DFT results

We ran r2SCAN on a (230)-oriented surface of HgZn₃O₄ (Pmn2₁) and found that its surface energy is 0.88 J/m².

When a (101̄7)-oriented surface of LaNi₂Si (R3̄m) (spin-paired calculation) is calculated with r2SCAN, the work function is 3.12 eV.

We ran r2SCAN+rVV10 on MgTe₂O₅ (Pbcn) and found that its energy of formation is -1.66 eV per atom.

When a (100)-oriented surface of A-site-ordered perovskite SmCu₃Fe₄O₁₂ is calculated with r2SCAN, the surface energy is 1.40 J/m².

We ran r2SCAN on a (0001)-oriented surface of LiSnTe₂ (R3̄m) and found that its surface energy is 0.30 J/m².

When ZnBeTe₂ (I4̄2d) is calculated with DD-r2SCANH with spin-orbit coupling, the excess of the least direct gap over the band gap by DD-r2SCANH is 0.07 eV.

We ran r2SCAN on MnFeCo₆ (Amm2) and found that its energy of formation is -0.11 eV per atom.

We ran r2SCAN0 on BaCaHf₇O₁₆ (R3) and found that its calculated least direct gap is 7.43 eV, its density is 8.98 g/cm³ and its energy above competing phases is 31 meV/atom.

When K3BiCl6 (P42/m) is calculated with r2SCAN+rVV10, the energy of formation is -1.90 eV per atom.

We ran HSE06 on Y2ZnO4 (C2/m) and found that its calculated least direct gap is 4.63 eV and its calculated band gap with spin-orbit coupling is 4.63 eV.

When GaTiSbO₆ (P4₂nm) is calculated with r2SCAN, the shear modulus is 113 GPa and the Young's modulus is 291 GPa.

When a (201)-oriented surface of Ag₇Ga (P4/mmm) (slab: large) is calculated with r2SCAN, the adsorption energy of H2O by r2SCAN is -0.22 eV, the adsorption energy of NH3 by r2SCAN is -0.44 eV and the adsorption energy of H2O less that of NH3 by r2SCAN is 0.215 eV.

We ran RPBE on a (100)-oriented surface of Zr₄N₃ (C2/m) (slab: large) and found that its adsorption energy of H by RPBE is -1.288 eV.

When a (110)-oriented surface of RbSeS₄ (P1̄) is calculated with r2SCAN+rVV10, the surface energy is 0.22 J/m².

When ReCu₆₃ (Fm3̄m) is calculated with r2SCAN, the shear modulus is 57 GPa and the Young's modulus is 154 GPa.

When FeGa₈(BF₃)(BF₄)₇ (P1) is calculated with HSE06, the calculated least direct gap is 2.25 eV.